- hexagonal Hf2TiN3 (P63mc, #186): DFT (r2SCAN) volumetric mass density 11.31 g cm⁻³, formation energy with respect to competing phases 48 meV per atom, cohesive energy (E_coh) 7.17 eV/atom, density of states at the Fermi level 0.38 per eV per atom
- Ba3SrNb2O9 (P63/m): DFT (r2SCAN) volumetric mass density 5.56 g cm⁻³, formation energy with respect to competing phases -28 meV per atom, cohesive energy (E_coh) 6.27 eV/atom
- cubic MnFe64Si63 (Pm-3m, #221), no spin: DFT (r2SCAN) volumetric mass density 6.91 g cm⁻³, cohesive energy (E_coh) 4.91 eV/atom, density of states at the Fermi level 0.179 per eV per atom
- orthorhombic Mg2Cd3Se5 (Cmc21, #36): r²SCAN+rVV10 volumetric mass density 4.73 g cm⁻³, formation energy with respect to competing phases 10 meV per atom, cohesive energy (E_coh) 3.13 eV/atom
- MoCd11As24 (P2): r²SCAN+rVV10 volumetric mass density 5.84 g cm⁻³, formation energy with respect to competing phases 86 meV per atom, cohesive energy (E_coh) 2.67 eV/atom
- orthorhombic BiSbSe3 (Pnma, #62): r²SCAN+rVV10 volumetric mass density 6.64 g cm⁻³, formation energy with respect to competing phases 10 meV per atom, cohesive energy (E_coh) 3.03 eV/atom
- orthorhombic Ca2Ag5Zn5 (Cmmm, #65): r²SCAN+rVV10 volumetric mass density 6.98 g cm⁻³, formation energy with respect to competing phases 19 meV per atom, cohesive energy (E_coh) 2.59 eV/atom, density of states at the Fermi level 0.37 per eV per atom
- tetragonal CuHg2BSe4 (I-4, #82): DFT (r2SCAN) volumetric mass density 7.33 g cm⁻³, formation energy with respect to competing phases 39 meV per atom, cohesive energy (E_coh) 2.84 eV/atom
- Ho6As5Br (C2/m): DFT (r2SCAN) volumetric mass density 8.28 g cm⁻³, formation energy with respect to competing phases -9 meV per atom, density of states at the Fermi level 0.27 per eV per atom
- orthorhombic NaHf2N3 (Cmcm, #63): DFT (r2SCAN) volumetric mass density 8.07 g cm⁻³, formation energy with respect to competing phases 100 meV per atom, cohesive energy (E_coh) 6.26 eV/atom
- K2ZnGe2O6 (C2221): r²SCAN+rVV10 volumetric mass density 3.86 g cm⁻³, formation energy with respect to competing phases -6 meV per atom, cohesive energy (E_coh) 4.56 eV/atom
- tetragonal Ba2AgScO4 (P4/mmm, #123): DFT (r2SCAN) volumetric mass density 5.71 g cm⁻³, cohesive energy (E_coh) 5.51 eV/atom
- ZrP2O7 (Pnnm): r²SCAN+rVV10 volumetric mass density 2.82 g cm⁻³, formation energy with respect to competing phases 26 meV per atom, cohesive energy (E_coh) 6.14 eV/atom [experiment: ZrP2O7 (cubic, Pa-3): density 3.135 g/cm³]
- tetragonal SrNi2Sb2 (I4/mmm, #139): r²SCAN+rVV10 volumetric mass density 7.11 g cm⁻³, formation energy with respect to competing phases 13 meV per atom, cohesive energy (E_coh) 4.04 eV/atom, density of states at the Fermi level 0.46 per eV per atom
- trigonal HfZrN (P3m1, #156): DFT (r2SCAN) volumetric mass density 9.85 g cm⁻³, formation energy with respect to competing phases 21 meV per atom, cohesive energy (E_coh) 6.99 eV/atom, density of states at the Fermi level 0.86 per eV per atom
- CaLaMnSbO6 (Pc): r²SCAN+U volumetric mass density 5.83 g cm⁻³, formation energy with respect to competing phases -7 meV per atom
- InGaSe3 (P61): DFT (r2SCAN) volumetric mass density 5.12 g cm⁻³, formation energy with respect to competing phases -12 meV per atom, cohesive energy (E_coh) 3.27 eV/atom
- monoclinic Bi2MgTiO6 (P21/c, #14): r²SCAN+rVV10 volumetric mass density 8.15 g cm⁻³, formation energy with respect to competing phases 19 meV per atom, cohesive energy (E_coh) 5.20 eV/atom
- cubic ZrNb3Si4 (Pm-3m, #221), no spin: DFT (r2SCAN) volumetric mass density 5.70 g cm⁻³, cohesive energy (E_coh) 5.80 eV/atom, density of states at the Fermi level 0.601 per eV per atom
- cubic YZr15N16 (Im-3m, #229), no spin: DFT (r2SCAN) volumetric mass density 7.16 g cm⁻³, cohesive energy (E_coh) 7.13 eV/atom, density of states at the Fermi level 0.34 per eV per atom
- rhombohedral Mg16B144PN15 (R3m, #160): DFT (r2SCAN) volumetric mass density 2.59 g cm⁻³, formation energy with respect to competing phases 11 meV per atom, cohesive energy (E_coh) 6.06 eV/atom
- orthorhombic Sc6Rh5 (Immm, #71): DFT (r2SCAN) volumetric mass density 6.64 g cm⁻³, formation energy with respect to competing phases 30 meV per atom, cohesive energy (E_coh) 5.62 eV/atom, density of states at the Fermi level 0.48 per eV per atom
- orthorhombic NbRu (Immm, #71), no spin: DFT (r2SCAN) volumetric mass density 10.21 g cm⁻³, cohesive energy (E_coh) 6.67 eV/atom, density of states at the Fermi level 0.616 per eV per atom
- rhombohedral ScGa3S6 (R3, #146): DFT (r2SCAN) volumetric mass density 3.90 g cm⁻³, formation energy with respect to competing phases 176 meV per atom, cohesive energy (E_coh) 4.01 eV/atom